According to HSE12s, Ti₂Ta₂Ru₂Co₃Ni₃ (space group R3m, rhombohedral) has a computed band gap Eg of 0.00 eV.
At the GGA-PBEsol level, Co₃Ru₂Cu₂ (space group C2/m, monoclinic) shows a computed band gap Eg of 0.00 eV.